First-principles data

reaction Ru(CH3C(O)CHC(CH2)O)(acac)(CO)2* → Ru(acac)(CO)2* + CH3C(O)CHC(CH2)O* on Al/Ru-terminated RuAl(110), acac: acetylacetonate by harmonic transition-state theory on rev-vdW-DF2 (remark: this method missed its lab check on barriers; the barrier may be far too high, as the path may not begin at the reactant's lowest pose) -> log10 k_fwd (s⁻¹) at 200 °C 8.2, log10 k_fwd (s⁻¹) at 300 °C 9.3, log10 k_fwd (s⁻¹) at 400 °C 10.2, log10 of the reverse rate coefficient in s⁻¹ per surface site at 300 °C, for unit coverages of the reacting species 3.1
BOC(CH₃)(CHC(CH₃)(O))(a) fragmentation to acac(a) + B(a) on (100)-oriented iridium, acac: acetylacetonate by harmonic transition-state theory on r2SCAN+rVV10//rev-vdW-DF2 (remark: the same calculation in rev-vdW-DF2 missed its lab check on barriers; the barrier may be too low, as DFT didn't follow the whole path) -> log10 k_fwd (s⁻¹) at 200 °C -0.3, log10 k_fwd (s⁻¹) at 300 °C 2.2, log10 k_fwd (s⁻¹) at 400 °C 3.9, log10 of the reverse rate coefficient in s⁻¹ per surface site at 300 °C, for unit coverages of the reacting species 2.7
cyclo[CCH₂CH₂CHCCH₂CHCH]* + * → cyclo[CCH₂CHCHCCH₂CHCH]* + H* over Rh(100) by harmonic transition-state theory on r2SCAN+rVV10//rev-vdW-DF2 (remark: the same calculation in rev-vdW-DF2 missed its lab check on barriers) -> log10 k_fwd (s⁻¹) at 200 °C 10.3, log10 k_fwd (s⁻¹) at 300 °C 10.7, log10 k_fwd (s⁻¹) at 400 °C 11.0, log10 of the reverse rate coefficient in s⁻¹ per surface site at 300 °C, for unit coverages of the reacting species 7.1
adsorbed AlH(CH₃)I splitting into adsorbed AlHI and CH₃ on the η2-CuAl(001) slab (Al/Cu-terminated, axes b < c < a) by harmonic transition-state theory on rev-vdW-DF2 (remark: this method missed its lab check on barriers) -> log10 k_fwd (s⁻¹) at 200 °C 4.1, log10 k_fwd (s⁻¹) at 300 °C 5.5, log10 k_fwd (s⁻¹) at 400 °C 6.6, log10 of the reverse rate coefficient in s⁻¹ per surface site at 300 °C, for unit coverages of the reacting species 6.5, log10 of the reactive uptake coefficient per gas-surface collision at T = 300 °C 0.0
Ta(CH₃)₂(NH)Cl₂* dissociation into Ta(CH₃)(NH)Cl₂* + CH₃* on the nitrogen-terminated (10-11) surface of ε-TaN by harmonic transition-state theory on rev-vdW-DF2 (remark: this method missed its lab check on barriers) -> log10 k_fwd (s⁻¹) at 200 °C 6.1, log10 k_fwd (s⁻¹) at 300 °C 7.4, log10 k_fwd (s⁻¹) at 400 °C 8.3
reaction Mo(CH2CHCH2)Cp(CO)2* → Mo(cyclo[CCHCHCHCH])(CH2CHCH2)(CO)2* + H* on Mo(110) precovered with 4.6 NH per nm², surface cell area 1.75 nm² by harmonic transition-state theory on rev-vdW-DF2 (remark: this method missed its lab check on clean surfaces' barriers; the barrier may be too high, as the path starts above the reactants' lowest state; may be too fast, as any rise to the separated fragments isn't counted) -> log10 k_fwd (s⁻¹) at 200 °C -1.7, log10 k_fwd (s⁻¹) at 300 °C 0.9, log10 k_fwd (s⁻¹) at 400 °C 2.7, log10 of the reactive uptake coefficient at 300 °C, excluding site blocking by the layer 0.0
HCOOH(ads) → COOH(ads) + H(ads) on Ru(0001) at a CH₃ precoverage of 5.9 nm⁻², surface cell area 1.02 nm² by harmonic transition-state theory on RPBE//rev-vdW-DF2 -> log10 k_fwd (s⁻¹) at 200 °C 5.5, log10 k_fwd (s⁻¹) at 300 °C 6.7, log10 k_fwd (s⁻¹) at 400 °C 7.6, log10 of the reverse rate coefficient in s⁻¹ per surface site at 300 °C, for unit coverages of the reacting species 0.1
reaction WCl₅* + Si* → WCl₄* + SiCl* on Si-terminated tetragonal WSi₂(112) precovered with 14.5 Si per nm², surface cell area 1.24 nm² by harmonic transition-state theory on optB88-vdW//rev-vdW-DF2 (remark: the same calculation in rev-vdW-DF2 missed its lab check on clean surfaces' barriers; the barrier may be too high, as the path starts above the reactants' lowest state; the surface itself rearranges; the search may have missed a lower arrangement of the layer; the path may rise further; only an estimate, as no saddle converged; further bonds break past the saddle) -> log10 of the site-normalized forward rate constant in s⁻¹ at unit coverages, 200 °C -4.7, log10 of the site-normalized forward rate constant in s⁻¹ at unit coverages, 300 °C -1.7, log10 of the site-normalized forward rate constant in s⁻¹ at unit coverages, 400 °C 0.4
reaction SiH3N(CH3)2* → SiH2N(CH3)2* + H* on Si-terminated C54-TiSi2(111) precovered with 3.9 (Cp) per nm², surface cell area 1.82 nm² by harmonic transition-state theory on r2SCAN+rVV10//rev-vdW-DF2 (remark: the same calculation in rev-vdW-DF2 missed its lab check on clean surfaces' barriers; it may split as it lands; the layer has a lower arrangement that the search missed; getting through the layer probably has a higher barrier; may be too fast, as any rise to the separated fragments isn't counted) -> log10 k_fwd (s⁻¹) at 200 °C 5.0, log10 k_fwd (s⁻¹) at 300 °C 5.9, log10 k_fwd (s⁻¹) at 400 °C 6.5
the reaction MoO2Cl2* → MoOCl2* + O* on Si-terminated tetragonal MoSi2(112) precovered with 6.5 CH3 per nm², 1.24 nm² cell by harmonic transition-state theory on optB88-vdW//rev-vdW-DF2 (remark: the same calculation in rev-vdW-DF2 missed its lab check on clean surfaces' barriers; the surface itself rearranges; the layer rearranges into a higher form than its reference, and a lower one may exist; it may split as it lands; the layer has a lower arrangement that the search missed; may include a further rebuilding of the surface; may be too fast, as any rise to the separated fragments isn't counted) -> log10 k_fwd (s⁻¹) at 200 °C 7.1, log10 k_fwd (s⁻¹) at 300 °C 8.2, log10 k_fwd (s⁻¹) at 400 °C 8.9
SiH₂Cl₂* → SiH₂Cl* + Cl* step on Ni/Si-terminated NiSi(111) carrying 1.9 preadsorbed N,N'-dimethylacetamidinate (Me-amd) ligands per nm², 1.54 nm² cell, Me-amd: N,N'-dimethylacetamidinate by harmonic transition-state theory on rev-vdW-DF2 (remark: this method missed its lab check on clean surfaces' barriers; an adsorbed state may be short-lived; the search may have missed a lower arrangement of the layer; getting through the layer probably has a higher barrier; an earlier saddle may be higher) -> log10 k_fwd (s⁻¹) at 200 °C 12.1, log10 k_fwd (s⁻¹) at 300 °C 11.9, log10 k_fwd (s⁻¹) at 400 °C 11.8
Al(CH₂CHCH₂)I₂* → AlI₂* + CH₂CHCH₂* on Al-terminated NiAl(100) by harmonic transition-state theory on rev-vdW-DF2 (remark: this method missed its lab check on barriers) -> log10 k_fwd (s⁻¹) at 200 °C 8.1, log10 k_fwd (s⁻¹) at 300 °C 8.9, log10 k_fwd (s⁻¹) at 400 °C 9.4, log10 of the reactive uptake coefficient per gas-surface collision at T = 300 °C 0.0
the reaction SiCl2* → SiCl* + Cl* on Si-terminated Mo3Si(110) precovered with 4.4 Cl per nm², 1.35 nm² cell by harmonic transition-state theory on RPBE//rev-vdW-DF2 -> log10 k_fwd (s⁻¹) at 200 °C 7.0, log10 k_fwd (s⁻¹) at 300 °C 8.1, log10 k_fwd (s⁻¹) at 400 °C 8.8, log10 of the reverse rate coefficient in s⁻¹ per surface site at 300 °C, for unit coverages of the reacting species 6.9
the reaction Si2Cl6* → SiCl2SiCl3* + Cl* on Co/Si-terminated CoSi(100) precovered with 1.3 iPr-amd per nm², 1.56 nm² cell, iPr-amd: N,N'-diisopropylacetamidinate by harmonic transition-state theory on RPBE//rev-vdW-DF2 (remark: may be too fast, as any rise to the separated fragments isn't counted; the reactant is unbound in this method, so this means little) -> log10 k_fwd (s⁻¹) at 200 °C 11.9, log10 k_fwd (s⁻¹) at 300 °C 12.0, log10 k_fwd (s⁻¹) at 400 °C 12.1
cleavage of adsorbed Si₂H₆ to adsorbed SiH₃SiH₂ plus adsorbed H on Ru/Si-terminated CsCl-type RuSi(110) precovered to 6.2 CO per nm², surface cell area 0.97 nm² by harmonic transition-state theory on rev-vdW-DF2 (remark: this method missed its lab check on clean surfaces' barriers; an adsorbate has partly split; an adsorbed state may be short-lived; it may split as it lands; the saddle has no imaginary mode on a rigid slab) -> log10 k_fwd (s⁻¹) at 200 °C 12.1, log10 k_fwd (s⁻¹) at 300 °C 12.4, log10 k_fwd (s⁻¹) at 400 °C 12.7
*ZrHCl₃ + *H → *ZrCl₃ + *H₂ on ZrAl₃(110) (D0₂₃, Al-terminated) by harmonic transition-state theory on RPBE//rev-vdW-DF2 (remark: a stray imaginary mode, so a lower structure may lie near; no saddle was found on the path) -> log10 of the site-normalized forward rate constant in s⁻¹ at unit coverages, 200 °C 7.6, log10 of the site-normalized forward rate constant in s⁻¹ at unit coverages, 300 °C 9.4, log10 of the site-normalized forward rate constant in s⁻¹ at unit coverages, 400 °C 10.7
dissociative splitting of N₂(ads) to 2 N(ads) over Al-terminated Ni₂Al₃ (10-11) by harmonic transition-state theory on r2SCAN+rVV10//rev-vdW-DF2 (remark: the same calculation in rev-vdW-DF2 missed its lab check on barriers) -> log10 k_fwd (s⁻¹) at 200 °C 1.2, log10 k_fwd (s⁻¹) at 300 °C 3.3, log10 k_fwd (s⁻¹) at 400 °C 4.7, log10 of the reverse rate coefficient in s⁻¹ per surface site at 300 °C, for unit coverages of the reacting species -27.0, log10 of the reactive uptake coefficient per gas-surface collision at T = 300 °C -1.9
conversion of adsorbed CCHCH₂CHCCH₂CH₂CO and adsorbed oxygen into adsorbed CCHCH₂CHCCHCH₂CO and adsorbed OH on Pt(111) by harmonic transition-state theory on RPBE//rev-vdW-DF2 -> log10 of the site-normalized forward rate constant in s⁻¹ at unit coverages, 200 °C -1.4, log10 of the site-normalized forward rate constant in s⁻¹ at unit coverages, 300 °C 1.2, log10 of the site-normalized forward rate constant in s⁻¹ at unit coverages, 400 °C 3.1, log10 of the reverse rate coefficient in s⁻¹ per surface site at 300 °C, for unit coverages of the reacting species 1.1
reaction Al(CH₃)₃* → Al(CH₃)₂* + CH₃* on Al/Ir-terminated IrAl(110) precovered with 7.8 Cl per nm², surface cell area 1.02 nm² by harmonic transition-state theory on optB88-vdW//rev-vdW-DF2 (remark: the same calculation in rev-vdW-DF2 missed its lab check on clean surfaces' barriers; the layer rearranges into a higher form than its reference, and a lower one may exist; it may split as it lands; only an estimate, as no saddle converged) -> log10 k_fwd (s⁻¹) at 200 °C 9.5, log10 k_fwd (s⁻¹) at 300 °C 10.2, log10 k_fwd (s⁻¹) at 400 °C 10.6
SiH₂I₂* → SiHI₂* + H* on Ni-precovered, Si-terminated NiSi₂(111) (15.6 Ni/nm²), surface cell area 1.15 nm² by harmonic transition-state theory on rev-vdW-DF2 (remark: this method missed its lab check on clean surfaces' barriers; an adsorbed state may be short-lived; it may split as it lands) -> log10 k_fwd (s⁻¹) at 200 °C 12.4, log10 k_fwd (s⁻¹) at 300 °C 12.5, log10 k_fwd (s⁻¹) at 400 °C 12.6
the reaction cyclo[CH(SiH2)CHCHCHCH]* → (Cp)* + SiH2* on Co/Si-terminated CoSi2(110) by harmonic transition-state theory on rev-vdW-DF2 (remark: this method missed its lab check on barriers) -> log10 k_fwd (s⁻¹) at 200 °C 7.0, log10 k_fwd (s⁻¹) at 300 °C 8.2, log10 k_fwd (s⁻¹) at 400 °C 9.1, log10 of the reverse rate coefficient in s⁻¹ per surface site at 300 °C, for unit coverages of the reacting species 8.1
the reaction Ni(CH2CHCH2)(Cp)* → Ni(Cp)* + CH2CHCH2* on Ni-terminated δ-Ni2Si(100) (axes b < a < c) by harmonic transition-state theory on rev-vdW-DF2 (remark: this method missed its lab check on barriers; an adsorbate's ring lies on the surface, and has nearly left its metal; the saddle is mainly another motion than the bond's breaking) -> log10 k_fwd (s⁻¹) at 200 °C 11.0, log10 k_fwd (s⁻¹) at 300 °C 11.3, log10 k_fwd (s⁻¹) at 400 °C 11.6